Simulation summary

the gas-phase ion-pair formation e⁻ + ScCl3(NHMe2) → ScCl3⁻ + HNMe2⁺ + e⁻ was studied in CCSD(T)//ωB97X-D3(BJ) (remark: not checked against measurements), where its thermochemical reaction threshold ΔE(0 K) equals 8.50 eV.
the reaction MoO2(acac)2* + O* → MoO2(acac)* + CH3C(O)2CHC(CH3)O* on Mo(111) (acac: acetylacetonate) was studied in optB88-vdW//rev-vdW-DF2 (remark: this method puts whole depositions too far uphill), where its reaction energy for separately adsorbed reactants and products equals -0.44 eV.
a regular Al-O bond near the interface of amorphous Al2O3 on β-Ga2O3(-201) (1.1 Å into the amorphous Al2O3 from interface 2, total charge 0, reaction: Al-O + H2 → Al-H + H-O) was studied in HSE06 + transition-state theory with a kT/h prefactor (remark: one path at one site in one model; not checked against measurements), where its log10(k$_f$/s⁻¹) with zero-point energy correction at 125 °C equals -1.3 and its log10(k$_f$/s⁻¹) with zero-point energy correction at 400 °C equals 4.8.
An O atom (bonded to 2 Ga and 1 Zn at 1.84 to 2.11 Å) in amorphous Ga-Zn oxide (Ga:Zn = 5:1) (defect-free, quenched sample 7) was studied in LAK on r²SCAN geometries (remark: such values missed their lab check; a learned potential made the glass), where its C_Q(¹⁷O) equals 4.70 MHz.
Within LAK on r²SCAN geometries, a Zn atom (neighbours O at 1.90, 1.95 and 2.01 Å; H at 1.66 Å; nearest metal Zn at 2.81 Å; 1.66 Å from the defect) at an O vacancy holding one H (charge -1; as H on metal; the missing O was bonded to 4 Zn; nearest metals Zn at 1.7 Å, Zn at 2.0 Å, Zn at 2.3 Å, Zn at 2.7 Å and Zn at 3.3 Å) in amorphous Ga-Zn mixed oxide with a molar Ga-to-Zn ratio of 1:2 (remark: such values missed their lab check; a learned potential made the glass; it may ionize in a larger cell; metals trap two of the electrons, and in HSE06 such forms are almost never as stable as charge +1; includes a lasting rearrangement of the glass) is found to have a C_Q(⁶⁷Zn) of 17.9 MHz and a quadrupolar asymmetry parameter η$_Q$ of 0.47.
SiH$_3$CH$_3$* → SiH$_2$CH$_3$* + H* on Cl-precovered, Si-terminated NbSi$_2$(10$\bar{1}$2) (9.1 Cl/nm²) (1.53 nm² cell) was studied in optB88-vdW//rev-vdW-DF2 (remark: the same calculation in rev-vdW-DF2 missed its lab check on clean surfaces' barriers; the layer has a lower arrangement that the search missed; the surface itself rearranges; the layer rearranges into a higher form than its reference, and a lower one may exist; the search may have missed a lower arrangement of the layer; may include a further rebuilding of the surface; the barrier may be far too high, as the top wasn't joined to the reactant; getting through the layer probably has a higher barrier; no saddle, as the path falls straight to the products), where its E$_{max}$(proposed path) − E(gas-phase reactant) equals 0.27 eV.
Ba/Ta co-substituted Pca2₁ ZrO$_2$ (Ba on 6.25% of cation sites, Ta on 12.5% of cation sites) (stress-free, one quasi-random Zr26Ta4Ba2O64 cell) was studied in DFT-HSE06 (remark: not checked against measurements), where its a equals 5.319 Å, its b-axis lattice parameter equals 5.098 Å and its c-axis length equals 5.111 Å.
wurtzite GaN with Ca on 8.33% of the cation sites and Sn on 8.33% of the cation sites (stress-free, one quasi-random Ga40Ca4Sn4N48 cell, uniform polarization reversal through the layered hexagonal structure) was studied in HSE06 on r²SCAN+rVV10 geometries, where its calculated E$_{gap}$ (at the transition state) equals 2.06 eV.
Cu (copper) in Fm$\bar{3}$m (in uniaxial strain normal to (100), lateral lattice held) was studied in DFT-r2SCAN (remark: past the first instability in r2SCAN), where its lowest vibrational frequency of a small supercell strained 15% in tension (rigid translations removed, imaginary shown as negative) equals 1.70 THz.
Within r²SCAN+rVV10, the band of the bend of OH bonded to Si (mixed with the symmetric Si-O stretch of OH bonded to Si; the 6th highest in wavenumber of 6 such; one mode per cell) at the reacting site before the step Si-O-H* + HfCl4 → Si-O-HfCl3* + HCl (earlier: SiCl4 binds at O-H and loses Cl as HCl, then H2O replaces the grafted group's Cl with OH, releasing HCl (three times)) on α-cristobalite SiO2(101) with 4.9 single silanols per nm² (1.6 nm² cell) (remark: not checked against measurements) is found to have an infrared intensity I$_⊥$ (per cell, field perpendicular to the surface plane) of 58 km/mol.
A Ga atom (with a share of the trapped electrons; neighbours O at 1.90, 1.97, 1.97 and 2.00 Å; nearest metal Ga at 2.91 Å; 1.83 Å from the defect) at an O vacancy (charge 0; the missing O was bonded to 1 In and 2 Ga; nearest metals In at 1.6 Å, Ga at 1.8 Å, Ga at 2.1 Å, In at 2.9 Å and In at 3.6 Å) in amorphous multicomponent oxide with In, Ga and Zn cations in a mole ratio of 2:3:1 was studied in DFT-r2SCAN (remark: not checked against measurements; a learned potential made the glass; with the core hole its sign may differ), where its Ga 1s BE shift (initial state only) vs. mean Ga BE of the defect-free film equals 0.32 eV and its defect-induced initial-state shift in the Ga 1s binding energy of the same atom equals 0.34 eV.
Within r²SCAN molecular dynamics, the recoil ejection of H from the surface of Si0.5Ge0.5(100)-(2×1), with one H on each dimer atom, then modified (added HCl: 4.9 per nm²) (kick along the outward normal to the H atom, which has 1 H-Ge bond to the surface and lies 1.98 Å below the highest atom, 1.22 nm² cell at 0 K, one trajectory after a recoil of 3.443 eV) is found to have a pull-back force on H at 41.34 fs of 0.00 eV/Å.
the reactant complex of the gas-phase reaction Ru(C2H5)Cp(CO)2 + SiF(OH)(OSiH3)2 → Ru(OSiF(OSiH3)2)Cp(CO)2 + C2H6 (singlet; second reactant: a molecular model of a silanol beside a fluoride; surface modeled: silica) was studied in ωB97X-D3(BJ), where its H-C internuclear distance for the bond formed in going from reactants to products equals 2.57 Å and its MBO(H–C) for the bond formed during the reaction equals 0.00.
Mg$_{\mathrm{Si}}$-Si$_{\mathrm{C}}$ in 4H-silicon carbide (4H polytype, charge +1, spin 1/2, on the hexagonal site of Si and the quasi-cubic site of C, about Cs symmetry, nucleus: C with 3 Si at 1.87 to 1.99 Å and 1 Mg at 2.14 Å, 2.33 Å from the atom with the most spin, mean of 2 alike) was studied in DFT-HSE06 (remark: this charge is never the stable one), where its smallest-magnitude principal value of the ¹³C hyperfine tensor equals 31.7 MHz, its ¹³C hyperfine principal value A$_2$ (intermediate in magnitude) equals 31.9 MHz, its ¹³C hyperfine tensor eigenvalue with the largest absolute value equals 52.6 MHz and its core spin-polarisation contribution to the ¹³C Fermi contact term equals -7.36 MHz.
Within HISS, B$_{\mathrm{Ga}}$-V$_{\mathrm{N}}$ in wurtzite gallium nitride (net spin 1 μB at charge +2 and 0 μB at charge +1, in a metastable form at charge +1) (remark: one charge is never the lowest (negative U); from an extrapolated curve; such barriers missed their lab check, and real ones can be far lower) is found to have a ΔE$_b$ for electron capture, q = +2 (classical, from potential energy curves along the configuration coordinate) of 0.88 eV.
the reaction SiCl4* → SiCl3* + Cl* on Si-terminated TaSi2(10-12) precovered with 6.5 I per nm² (1.53 nm² cell) was studied in harmonic transition-state theory on rev-vdW-DF2 (remark: this method missed its lab check on clean surfaces' barriers; the barrier may be too high, as the path starts above the reactants' lowest state; the surface itself rearranges; the layer rearranges into a higher form than its reference, and a lower one may exist; the search may have missed a lower arrangement of the layer; DFT didn't follow the whole path; may be too fast, as any rise to the separated fragments isn't counted), where its log10 of the reactive sticking coefficient at 300 °C, neglecting site blocking by the layer equals -26.4.